compound & space group & system & functional & remark & result \\
\hline
α-quartz SiO2 & P3221 & Al on Si's site next to C on Si's site, charge 0, C1 symmetry, local vibrational mode: the 2nd highest of 2 & RPBE at r2SCAN's lattice & its lab check passed, but had no case like this & harmonic wavenumber 1354 cm-1 \\
diamond cubic Si & Fd-3m & interstitial N next to interstitial O, charge +1, Cs symmetry, local vibrational mode: the 5th highest of 6, mostly of atoms other than the defect's N and O & r2SCAN & - & harmonic wavenumber 541 cm-1 \\
monoclinic hafnium oxide & P2$_1$/c & nitrogen at an interstitial site paired with a titanium atom occupying a hafnium lattice site, charge +3, C1 symmetry, local vibrational mode: the 2nd highest of 2 & RPBE at r2SCAN's lattice & its lab check passed, but had no case like this; the structure may be metastable in r2SCAN; may lie within the host's longitudinal optical band & harmonic wavenumber (96-site cell) 834 cm-1 \\